Calculations on Ca3NSb (P63/mmc, no. 194) (wavelength: 980, thickness: 1500, diameter: 30, bias: 3, gap: HSE06, bands: semilocal) with AMSET (on r2SCAN's bands) yield a mobility of electrons in the photodiode of 44.1 cm²/(V s) and a mobility of holes in the photodiode of 123.7 cm²/(V s).